Calculated properties

- a-HfO$_2$ (6.7 OH/nm²), reaction O-H* + Hf(MeCp)2Me(OMe) → O-Hf(MeCp)2(OMe)* + CH4 (Hf(MeCp)2Me(OMe) = methoxo(methyl)bis(methylcyclopentadienyl)hafnium) at a full inhibitor layer of acetylacetone (enol) (bound by Hacac + OH* → C5H7O2* + H2O; 3.3 per nm²), less one molecule per cell,, 1.19 nm² supercell, gas pressure 10 Pa: transition-state theory on ωB97M-V//r2SCAN+rVV10 (remark: not checked against measurements; an unconfirmed saddle; one patch of a glass that a learned potential made; the separated products may be too high; with estimated vibrations) log10 of the net rate per site in s⁻¹ at 150 °C, ignoring competing reactions -18.9, log10 of the net rate per site in s⁻¹ at 250 °C, ignoring competing reactions -16.2, log10 of the net rate per site in s⁻¹ at 350 °C, ignoring competing reactions -14.4
- ZnI + Br⁻ channel of DEA to gaseous ZnBrI: CCSD(T)//ωB97X-D3(BJ) (remark: not checked against measurements) thermodynamic threshold (T = 0 K) 0.60 eV
- CCHCHCCHC* dissociation into CCHCHC* and CHC* on O-precovered Ru(0001) (9.8 O/nm²), surface cell area 1.02 nm²: optB88-vdW//rev-vdW-DF2 (remark: the same calculation in rev-vdW-DF2 missed its lab check on clean surfaces' barriers; the layer rearranges into a higher form than its reference, and a lower one may exist; the barrier may be too low, as DFT didn't follow the whole path) forward activation barrier from the adsorbed reactant 1.59 eV, reverse activation barrier from the separately adsorbed products 1.08 eV, transition-state destabilisation relative to the clean surface, both energies referenced to the gas (positive = less stable) 2.70 eV
- (001)-oriented silicon (2×1 surface, bare apart from the active site), band of the Si-Cl stretch of Cl bonded to Si (mixed with the motion of the slab's own bonds; one mode per cell) at the reacting site before the step Cl* + H* → HCl(g) (at neighbouring atoms of two dimers in one row (Si-Cl and Sn-H)), cell area 2.4 nm²: PBEsol bond length averaged over the stretching bonds 2.078 Å
- Al(CH$_3$)$_2$Cl(ads) → Al(CH$_3$)$_2$(ads) + Cl(ads) on θ-CuAl$_2$(001) (Al termination, Cu precoverage 21.9 nm⁻²), surface cell area 1.46 nm²: harmonic transition-state theory on r2SCAN+rVV10//rev-vdW-DF2 (remark: the same calculation in rev-vdW-DF2 missed its lab check on clean surfaces' barriers; the surface itself rearranges; the layer rearranges into a lower form than its reference; an adsorbed state may be short-lived; it may split as it lands; the layer has a lower arrangement that the search missed; the barrier may be too high, as the path starts above the reactants' lowest state; counts from the reactant's rearranged layer; the top may be too high, as its layer is in a higher form than the reactant's; the layer is metastable) log10 of the forward rate coefficient in s⁻¹ at 200 °C 8.0, log10 of the forward rate coefficient in s⁻¹ at 300 °C 8.9, log10 of the forward rate coefficient in s⁻¹ at 400 °C 9.5
- the gas-phase dissociative ionization e⁻ + GeMe2(OH)2 → GeMe(OH)2 + CH3⁺ + 2 e⁻: r2SCAN-D4//ωB97X-D3(BJ) (remark: not checked against measurements) thermodynamic threshold (T = 0 K) 13.27 eV
- Mn_Rh at the Σ3 (111)[1$\bar{1}$0] STGB in CsCl-type RhAl, 0.61 nm² per solute atom: r2SCAN (remark: not checked against measurements) minimum segregation energy over all sites, relative to a substitutional site in bulk RhAl (negative if bound) -0.40 eV
- Cl-exchanged β-Si$_3$N$_4$(0001) (initially 6.0 OH and 6.0 NH per nm², 0.7 OH per nm² replaced by Cl), reaction OH(surface) + HCl(g) → Cl(surface) + H2O(g), 1.50 nm² surface cell: HSE06//r2SCAN+rVV10 (remark: not checked against measurements; the starting surface has a lower form) mean energy of reaction for building up this coverage from zero 0.32 eV
- Rh (Fm-3m), free-standing 1.76 nm thick (111) film, 8 atomic layers, with 8 O atoms/nm² adsorbed in an ordered layer on the top face, 300 K, current along [1-21]: PBEsol on rescaled r2SCAN geometries (remark: not checked against measurements; functionals differ widely on its moments; for the clean film: the relaxation wasn't fully converged) ballistic conductance normalized to the clean-film value in the same crystallographic direction 0.902
- the reaction MoO2I* → MoO2* + I* on Mo(110): optB88-vdW//rev-vdW-DF2 (remark: the same calculation in rev-vdW-DF2 missed its lab check; a bond is so stretched that an adsorbate may be little more than its pieces) forward activation barrier from the adsorbed reactant 0.08 eV
- tungstenite (tungsten disulfide) (P6$_3$/mmc, no. 194), $\mathrm{N_{S}}$-$\mathrm{C_{S}}$, 2H polytype, at the measured lattice, charge -1, atom: N with 1 C at 1.68 Å and 3 W at 2.04 Å, part of the defect: r2SCAN ΔSCF (remark: such values missed their lab check) N 1s core-level binding energy shift relative to substitutional N on the S site in charge state -1 1.28 eV, initial-state contribution to the N 1s core-level shift relative to substitutional N on the S site in charge state -1 1.11 eV, core-hole screening contribution to the N 1s binding-energy shift with respect to substitutional N_S with charge -1 0.17 eV
- [Cu(SO$_4$)(OH)]²⁻(aq), linear, singlet, ligand bound by 1 sulfuryl O; ligand, in any protonation state: sulfate: B3LYP-D4/C-PCM with no outer waters r(O–H) for the most positive H 0.969 Å, ZPE correction 74.7 kJ mol⁻¹, CN of Cu 2
- amorphous phase of In-Ga-Zn-O with 1:3:2 cation stoichiometry, O atom (neighbours Ga at 1.81 Å (which has 4 O), Zn at 1.96 Å (4 O), In at 2.11 Å (5 O)), quenched sample no. 2, free of defects, convolved with a 1 eV broadening function, energies calibrated on the observed peak of ZnO: LAK with a full core hole on r2SCAN geometries (remark: such values missed their lab check; a learned potential made the glass) photon energy at which the O K-edge absorption cross section first reaches 0.25 Mb 532.13 eV, intensity-weighted mean energy of the O K-edge absorption (528–548 eV) 538.71 eV, O K-edge NEXAFS peak position (1st of 3) 534.3 eV, O K-edge photoabsorption peak location (no. 2 of 3) 535.9 eV, position of the 3rd of 3 oxygen K-edge X-ray absorption peaks 538.0 eV
- individual Cu ad-atom on Cu(100) whose topmost layer has one in four atoms replaced by Cr: PBEsol (remark: the added element's arrangement is assumed) nearest Cu neighbor distance at the minimum-energy binding site 2.36 Å, z$_{ad}$ − z$_{top}$(clean) at the lowest-energy site 1.44 Å, q$_{Bader}$ at the most stable adsorption site -0.12 e, size of the adatom's Hirshfeld spin moment at its lowest-energy binding site 0.11 Bohr magnetons
- bare Ir(111), Cl atom (in AlCl2; bonded to Al) of the adsorbed product of the step AlCl3 → AlCl2* + Cl*, coverage 0.98 per nm²: PBEsol ΔSCF on r2SCAN+rVV10 geometries (remark: its lab check passed, but had no case like this; the product may have lower forms) BE(Cl 2p3/2) relative to the Fermi edge with single-line experimental calibration 198.32 eV
- gas-phase reaction Zr(NEtMe)4 + H2O → Zr(NEtMe)3(OH) + HNEtMe: transition-state theory on PBE0-D3(BJ) (remark: not checked against measurements; the reactants first form a complex; the barrier from the reactants' complex may be much higher) base-10 logarithm of the per-molecule reaction rate in s⁻¹ at 200 °C and p(co-reactant) = 100 Pa 4.8, base-10 logarithm of the per-molecule reaction rate in s⁻¹ at 300 °C and p(co-reactant) = 100 Pa 4.3, base-10 logarithm of the per-molecule reaction rate in s⁻¹ at 400 °C and p(co-reactant) = 100 Pa 4.0